Calculated properties

Formula  Symmetry  Method  Mean atomic volume [A^3/atom]
Cs2SiCl6  Fm-3m  r²SCAN+rVV10  28